Computed values

| compound | symmetry | system | functional | remark | result |
|---|---|---|---|---|---|
| bare W(110) facet | - | reaction Co(C5H5)(CO)* → Co(C5H5)* + CO* (further dissociation; following CoCp(CO)2 → Co(C5H5)(CO)* + CO*; the grafted Co is bonded to four W of the surface), A = 1.13 nm² per surface cell | r²SCAN+rVV10 | - | d(Co–C) at the TS (bond cleaved) 2.70 angstrom; lower-bound estimate of the transition structure's imaginary frequency 73 1/cm |
| gaseous Sc(SiH3)(acac)2 | - | acac: acetylacetonate | ωB97X-D3(BJ) | - | dipole moment μ 5.45 D |
| monoclinic ZrO2 | P21/c | Ni on Zr's site, net spin 1 μB at charge +1 and 2 μB at charge 0 | r2SCAN | the same atoms are lower as another defect; the spin is unsure | mass-weighted atomic displacement between the relaxed +1 and 0 charge states 1.74 amu^½ Å; maximum atomic displacement between charge states +1 and 0 0.22 angstrom |
| a-GaZnO (Ga:Zn = 1:5) | - | O atom (bonded to 4 Zn at 1.93 to 2.08 Å), non-defective cell, melt-quench realization 3 | HSE06 on r²SCAN geometries | such values missed their lab check; a learned potential made the glass | electric quadrupole coupling constant C_Q of the O-17 nucleus 2.33 MHz |
| TiSi2 | Fddd | randomly placed Ni atoms on Ti sites, 2.9 per 100 lattice sites, or 9% of the Ti sites, atoms at rest, averaged over directions | r²SCAN + Kubo-Greenwood on PBEsol geometries | - | residual electrical resistivity 111 uOhm cm; ρ_res/c (c = defect concentration) 39 μΩ cm per % of sites |
| gaseous Pt(OH)(acac)⁻ | - | doublet, anion of: (acetylacetonato)(hydroxo)platinum | ωB97X-D3(BJ) | - | length of the shortest bond between central Pt and ligand O 1.990 angstrom; maximum centre-to-ligand Pt–O distance 2.298 angstrom; min ∠O-Pt-O 85 degrees; widest O–Pt–O angle 169 degrees |
| amorphous phase of In-Ga-Zn-O with 1:3:6 cation stoichiometry | - | Zn atom (with a share of the trapped electrons; neighbours O at 2.02, 2.02 and 2.08 Å; nearest metal Ga at 2.46 Å; 1.74 Å from the defect) at an O vacancy (charge 0; the missing O was bonded to 1 Ga and 3 Zn; nearest metals Ga at 1.4 Å, Zn at 1.7 Å, Zn at 1.8 Å, Zn at 2.5 Å and Zn at 3.5 Å) | r²SCAN ΔSCF | not checked against measurements; a learned potential made the glass | XPS chemical shift ΔEb of the Zn 2p level relative to its mean in the defect-free film 0.12 eV |
| C2H5 on PF3-precovered Ir(111) (2.9 PF3/nm²) | - | in-plane cell area 1.03 nm² | rev-vdW-DF2 | - | q_ads (Bader) -0.05 e; ΔΦ (after minus before adsorption) -0.21 eV; top harmonic vibrational frequency of the adsorbed species 2990 1/cm |
| amorphous In-Ga oxide (In:Ga = 1:5) | - | O atom (bonded to 2 In and 1 Ga; 3.23 Å from the defect) at interstitial H (charge +1; as a hydroxyl; nearest metals Ga at 2.3 Å, Ga at 2.6 Å, Ga at 2.8 Å, Ga at 2.8 Å and Ga at 2.8 Å) | LAK on r²SCAN geometries | such values missed their lab check; a learned potential made the glass; the sign means little, as η is near 1 | electric quadrupole coupling constant C_Q of the O-17 nucleus 4.22 MHz |
| a-InGaZnO4 at a low density of 5.53 g/cm³ | - | O atom (bonded to 1 In, 1 Ga and 2 Zn; 2.84 Å from the defect) at an O vacancy with one H 2.6 Å away (charge -1; as H on metal; the missing O was bonded to 2 In and 1 Zn; the metals nearest to the vacant site are In at 1.5 Å, In at 1.9 Å, Zn at 3.3 Å, Zn at 3.4 Å and Zn at 3.5 Å) | r2SCAN | such values missed their lab check; a learned potential made the glass; the structure isn't a minimum in HSE06; metals trap two of the electrons, and in HSE06 such forms are almost never as stable as charge +1; the sign means little, as η is near 1 | electric quadrupole coupling constant C_Q of the O-17 nucleus -2.20 MHz; asymmetry ηQ of the quadrupole coupling tensor 0.95 |
| amorphous phase of In-Ga-Zn-O with 1:3:2 cation stoichiometry | - | O atom (neighbours Zn at 1.89 Å (which has 3 O), Zn at 1.96 Å (4 O), Zn at 2.00 Å (4 O), Zn at 2.10 Å (4 O); 2.46 Å from the defect) at an O vacancy (charge +2; the missing O was bonded to 1 In, 1 Ga and 2 Zn; nearest metals Ga at 1.9 Å, Zn at 2.3 Å, Zn at 2.3 Å, In at 2.8 Å and Zn at 3.4 Å), convolved with a 1 eV broadening function, energies calibrated on the observed peak of ZnO | r²SCAN with half a core hole | not checked against measurements; a learned potential made the glass | absolute height of the 1st of 3 peaks in the oxygen K-edge absorption spectrum 0.88 Mb; cross section at the 2nd of 3 maxima in the O K-edge NEXAFS 1.17 Mb; O K-edge XANES intensity at the top of peak 3 of 3 (as a cross section) 0.47 Mb |
| free-standing (010) slab of polar orthorhombic (Pca21) ZrO2 with 6 cation layers | - | polar axis c, 2×1 cell, bare, 1 Si for Zr per 54 Å² cell, dopants in the middle layers | one-shot HSE06 on r²SCAN+rVV10 orbitals and geometries | not checked against measurements; the k-mesh can miss a band edge | higher of the two faces' vacuum levels minus the valence band edge energy 8.81 eV; ionisation energy I measured to the lower of the slab's two vacuum levels 8.72 eV; electron affinity χ on the side with the higher vacuum level 3.86 eV; lower-vacuum-level-side electron affinity 3.77 eV; calculated E_gap (counting any surface states) 5.0 eV |
| amorphous phase of In-Ga-Zn-O with 2:1:2 cation stoichiometry | - | O atom (bonded to 1 In and 3 Zn at 1.94 to 2.14 Å), non-defective cell, melt-quench realization 7 | HSE06 on r²SCAN geometries | such values missed their lab check; a learned potential made the glass | electric quadrupole coupling constant C_Q of the O-17 nucleus -3.39 MHz |
| Si2H6 adsorbate on the Si-terminated (111) surface of CoSi2 precovered with 3.4 C₂H₅C₅H₄ per nm² | - | in-plane cell area 1.49 nm² | RPBE//rev-vdW-DF2 | the same calculation in rev-vdW-DF2 missed its lab check on clean surfaces; the layer has a lower arrangement that the search missed; the clean surface's cell may differ in width | change in adsorption energy relative to the clean surface (positive = weaker binding) 0.07 eV |
| HfO2 (polar orthorhombic Pca2₁) doped with Y on 6.25% of the cation sublattice and charge-balanced by vacancies on 1.56% of O sites | - | epitaxially strained to the (001) plane of the polar phase at -2% biaxial strain, in its own lowest-energy orientation, single Hf30Y2O63 SQS | PBEsol | not checked against measurements | energy referenced to the polar Pca21 film -23.8 meV per formula unit |
| 4H-carborundum | - | rhodium interstitial (Rh_i), 4H polytype, charge +2, spin 1/2, about Cs symmetry, nucleus: Si with 4 C at 1.85 to 1.94 Å, 2.65 Å from the atom with the most spin | r²SCAN on HSE06 geometries | - | Voronoi spin population of the atom 0.006 electrons |
| adsorbed AlHF on Al/Ru-terminated RuAl(110) | - | - | rev-vdW-DF2 | - | d(Al_ads–Ru_surf), shortest 2.42 angstrom; nearest-neighbor distance from adsorbate Al to surface Al 2.87 angstrom; d(H_ads–Ru_surf), shortest 1.67 angstrom; intra-adsorbate Al–F bond length 1.66 angstrom; intra-adsorbate Al–H bond length 2.00 angstrom |
| Ti2CN | I41/amd | Au migration by the vacancy mechanism, an ordered alloy, on Ti's site, paired with a vacancy of Ti | PBEsol on r²SCAN geometries | not checked against measurements; activation energies built on it missed their lab check | migration energy along [010] 3.29 eV; Em (3D), upper bound 3.48 eV; maximum saddle-point energy of the dopant-moving jumps, with the lowest dopant–vacancy pair as zero 1.98 eV |
| Mo(110) with no preadsorbed species | - | band of the Mo-C stretch of CH3 bonded to Mo and Si (mixed with the skeletal bend at Si bonded to three C and three Mo; one mode per cell) at the reacting site after the step SiHMe3 → SiMe3* + H*, in-plane cell area of 1.1 nm² | rev-vdW-DF2 | such values missed their lab check in r2SCAN+rVV10; the product may have lower forms | wave number (harmonic) 325 1/cm |
| bare (111)-oriented rhodium surface | - | ordered monolayer of the phosphonic acid C12H24F3O3P (R-PO(OH)2 → RPO3H* + ½ H2, R = 12,12,12-trifluorododecyl), 4.6 molecules per square nanometre, with 2 in the computational cell | rev-vdW-DF2 | this kind of calculation missed its lab check; such changes were mostly too negative | work function shift ΔΦ on coating -0.19 eV |
| Ge-Ge bond oxidation of Ge(GeH3)3-GeH3 (germanium cluster model) by H2O2 with HF in aqueous solution | - | 3 more explicit waters, c(etchant) = 1 mol/L, etchant preassembled, oxidation in one step | ωB97M-V/SMD//B3LYP-D4 | this method missed its lab check; probably too high, as this functional overestimates saddles with a long O-O bond | electronic energy of the transition state relative to the separated reactants (2 Ge-O bonds form, Ge-Ge breaks, O-O breaks and H transfer) 116.4 kJ/mol |
| amorphous phase of In-Ga-Zn-O with 5:1:6 cation stoichiometry | - | Zn atom (neighbours O at 1.90, 1.95, 1.99 and 2.09 Å; nearest metal Zn at 2.89 Å; 2.65 Å from the defect) at interstitial H (charge +1; as a hydroxyl; nearest metals Zn at 2.5 Å, Zn at 2.5 Å, Zn at 2.5 Å, Zn at 2.6 Å and Zn at 2.8 Å) | r2SCAN | such values missed their lab check; a learned potential made the glass; includes a lasting rearrangement of the glass | C_Q (e²qQ/h) of ⁶⁷Zn 22.5 MHz; asymmetry ηQ of the quadrupole coupling tensor 0.63 |
| amorphous phase of In-Ga-Zn-O with 1:2:1 cation stoichiometry | - | Ga atom (neighbours O at 1.82, 1.88 and 1.94 Å; H at 1.60 Å; nearest metal Zn at 3.15 Å; 1.6 Å from the defect) at an O vacancy holding one H (charge +1; as H on metal; the missing O was bonded to 1 In, 1 Ga and 1 Zn; nearest metals Ga at 1.8 Å, Zn at 2.3 Å, In at 2.6 Å, Ga at 3.2 Å and Zn at 3.3 Å) | LAK ΔSCF on r²SCAN geometries | not checked against measurements; a learned potential made the glass; without the cell's charged background, about 0.2 eV higher per unit of positive charge | XPS chemical shift ΔEb of the Ga 2p level relative to its mean in the defect-free film 0.22 eV |
| zinc-blende gallium monophosphide | - | titanium-for-gallium substitution (Ti_Ga), charge 0, spin 1/2, about D2 symmetry, nucleus: P with 3 Ga at 2.35 to 2.37 Å and 1 Ti at 2.42 Å, 2.42 Å from the atom with the most spin, mean of 4 alike | DD-PBE0 on HSE06 geometries | - | Voronoi spin population of the atom 0.002 electrons |